Computed values

[DFT-r2SCAN] IrNiTa₂ (I4/mmm): field gradient Vzz (Ta) = 0.93 ×10²¹ V/m², quadrupole coupling size (Ta) = 71.1 MHz, highest NQR line (Ta) = 15.2 MHz
[r2SCAN+rVV10] Ni2FeSe6 (C2/m): field gradient Vzz (Ni) = 1.49 ×10²¹ V/m², field gradient's asymmetry (Ni) = 0.38, quadrupole coupling size (Ni) = 5.82 MHz, highest NQR line (Ni) = 2.98 MHz, field gradient Vzz (Fe) = -10.3 ×10²¹ V/m², field gradient's asymmetry (Fe) = 0.61
[r2SCAN+rVV10] GaAuSe₂ (Cc): field gradient Vzz (Au) = -40.9 ×10²¹ V/m², field gradient's asymmetry (Au) = 0.19, quadrupole coupling size (Au) = 540 MHz, highest NQR line (Au) = 272 MHz
[DFT-r2SCAN] Ba2Pt2Au (Immm): field gradient Vzz (Pt) = 36.7 ×10²¹ V/m², field gradient's asymmetry (Pt) = 0.58
[DFT-r2SCAN] Pt₂MnW (P4/mmm): field gradient Vzz (W) = 4.05 ×10²¹ V/m²
[DFT-r2SCAN] SnIrRhHf (I4̄m2): field gradient Vzz (Ir) = -9.38 ×10²¹ V/m², field gradient's asymmetry (Ir) = 0.00, quadrupole coupling size (Ir) = 185 MHz, highest NQR line (Ir) = 92.5 MHz
[DFT-r2SCAN] ScAuS₂ (R3̄m): field gradient Vzz (Au) = -47.1 ×10²¹ V/m², field gradient's asymmetry (Au) = 0.00, quadrupole coupling size (Au) = 623 MHz, highest NQR line (Au) = 312 MHz
[DFT-r2SCAN] PdY₃N (Cmcm): field gradient Vzz (N) = 0.63 ×10²¹ V/m², field gradient's asymmetry (N) = 0.60, quadrupole coupling size (N) = 0.311 MHz, highest NQR line (N) = 0.281 MHz
[DFT-r2SCAN] InAuSr (P6̄m2): field gradient Vzz (Au) = 36.2 ×10²¹ V/m², field gradient's asymmetry (Au) = 0.00
[r2SCAN+rVV10] Ba8IrAg2 (C2/m): field gradient Vzz (Ir) = -4.65 ×10²¹ V/m², field gradient's asymmetry (Ir) = 0.61, quadrupole coupling size (Ir) = 91.8 MHz, highest NQR line (Ir) = 48.7 MHz
[DFT-r2SCAN] Ga₃IrTi₂ (P6₃/mmc): field gradient Vzz (Ir) = 7.57 ×10²¹ V/m², field gradient's asymmetry (Ir) = 0.06
[DFT-r2SCAN] Ca3Ir7B2 (R-3m): field gradient Vzz (B) = -0.60 ×10²¹ V/m²
[DFT-r2SCAN] OsRu₂Ba₃O₉ (R3̄m): field gradient Vzz (Os) = -2.42 ×10²¹ V/m², field gradient's asymmetry (Os) = 0.00
[DFT-r2SCAN] Ag₂PtPdBa₆ (P2₁/c): field gradient Vzz (Pt) = -3.47 ×10²¹ V/m², field gradient's asymmetry (Pt) = 0.85
[DFT-r2SCAN] PtZnGe (P4/nmm): field gradient Vzz (Pt) = -23.6 ×10²¹ V/m², field gradient's asymmetry (Pt) = 0.00
[DFT-r2SCAN] Ir₄HfCa₂Ge₃ (P4̄m2): field gradient Vzz (Hf) = 1.63 ×10²¹ V/m²